WS$_2$, 2D sheet, keeping the WSe$_2$ lattice by DFT (PBE) → EA 4.59 eV
CaCdCl$_4$, 2D sheet by r2SCAN meta-GGA → EA 3.74 eV
GeBi$_2$Te$_4$, 2D sheet, biaxially strained in plane by +1% by HSEsol (remark: doubtful) → EA 5.01 eV
BiInTe$_3$, 2D sheet by WC (remark: doubtful) → EA 4.12 eV
MoS$_2$, 2D sheet, biaxially strained in plane by -2.4% by HSE06@PBE → EA 3.65 eV
Ge$_2$PBr, 2D sheet, biaxially strained in plane by -1% by DFT-LDA → EA 4.54 eV
InSe, 2D sheet, +1% uniaxial strain along the shortest lattice vector by HSE06 hybrid DFT → EA 3.42 eV
ordered W$_{0.5}$Mo$_{0.5}$S$_2$, 2D sheet, uniaxial strain of -2% in the sheet plane, transverse to the shortest primitive vector by vdW-DF-cx → EA 4.16 eV
GeBiSbTe4, sheet by HSE06@PBE (remark: doubtful) → EA 4.03 eV
Mo$_3$Se$_2$S$_4$, 2D sheet by DFT (PBE) → EA 4.10 eV
Sb$_2$Se$_2$Te, 2D sheet, biaxially strained in plane by +1.5% by HSE06+D3(BJ) (remark: doubtful) → EA 4.91 eV
BiSbSeTe2, sheet by HSE06 hybrid DFT (remark: doubtful) → EA 4.15 eV